According to r²SCAN, Al-for-Ni substitution at the (101) twin boundary of MnP-structure NiSi (number of solute atoms per unit GB area = 0.99 nm⁻²) (remark: not checked against measurements; a lower structure may exist) has a segregation energy from the same sort of site in bulk NiSi (negative if bound) at the most stable site of -1.74 eV.